Computed values

amorphous oxide of In and Ga in the atomic ratio 1:5, O atom (bonded to 3 Ga; 3.58 Å from the defect) at an O vacancy (charge +2; the missing O was bonded to 1 In and 2 Ga; nearest metals In at 2.3 Å, Ga at 2.5 Å, Ga at 2.9 Å, Ga at 3.1 Å and Ga at 3.3 Å); LAK on r2SCAN geometries (remark: such values missed their lab check; a learned potential made the glass; includes a lasting rearrangement of the glass); ¹⁷O NMR quadrupolar coupling parameter C_Q: 5.45 MHz